the (11-20) Ir₃Pt surface (space group No. 166) (t_film = 5.5 Å) was studied in HSE03 (remark: doubtful: it includes the strain energy of another functional's geometry), where its surface energy equals 2.96 J/m².
Within r2SCAN+SOC, the (110) surface of CdSn3Te4 (space group P4/mmm) (15.5 Å film) (remark: doubtful: it includes the strain energy of another functional's geometry) is found to have a surface energy of 0.21 J/m².
Within PET-OMAD-S (machine-learned potential), the (001) Nb₄Ru₅Ir surface (space group No. 2) (t_film = 12.2 Å) is found to have a surface energy of 2.65 J/m².
the (100) Y₄AsTe₃ surface (space group No. 139) (t_film = 12.0 Å) was studied in N12 (remark: doubtful: it includes the strain energy of another functional's geometry), where its surface energy equals 0.36 J/m².
Within r²SCAN, the (11-20) surface of Hf4CN3 (space group P-3m1) (7.9 Å film) is found to have a surface energy of 2.91 J/m².
The (110) surface of RbCuC2 (space group P4/mmm) (6.3 Å film) was studied in r²SCAN, where its surface energy equals 0.17 J/m².
the (010) ordered Sc₀.₅In₀.₅N surface (space group No. 51) (t_film = 8.1 Å) was studied in r²SCAN, where its surface energy equals 2.26 J/m².
Within r²SCAN, the (100) Mg₄CuZn surface (space group No. 97) (t_film = 13.1 Å) is found to have a surface energy of 1.04 J/m².
Within GGA-PBEsol, the (101) Y₄ScAg₅ surface (space group No. 123) (t_film = 10.3 Å) is found to have a surface energy of 1.43 J/m².
the (001) MnP-type RhSb surface (t_film = 6.3 Å) was studied in r²SCAN, where its surface energy equals 0.99 J/m².
the (100) YTe₂ surface (space group No. 129) (t_film = 19.7 Å) was studied in HSE (remark: doubtful: it includes the strain energy of another functional's geometry), where its surface energy equals 0.39 J/m².
Within r²SCAN, the (11-20) surface of Zr3O (space group P6322) (11.2 Å film) is found to have a surface energy of 2.30 J/m².
The (110) surface of RhNi4Al5 (space group P4/mmm) (8.2 Å film) was studied in GGA-PBEsol, where its surface energy equals 1.85 J/m².
Within HSE, the (0001) surface of Rh3Al4 (space group R-3m) (20.2 Å film) (remark: doubtful: it includes the strain energy of another functional's geometry) is found to have a surface energy of 1.59 J/m².
The (110) surface of Mg4Sc5Al (space group P4/mmm) (7.4 Å film) was studied in GGA-PBEsol, where its surface energy equals 1.23 J/m².
The (010) surface of Hf2WIrO8 (space group Cmm2) (10.2 Å film) was studied in LDA (remark: doubtful: it includes the strain energy of another functional's geometry), where its surface energy equals 1.01 J/m².